We ran DFT-r2SCAN on Sc2Pd8Te (P4/mmm) and found that its compression modulus is 147 GPa.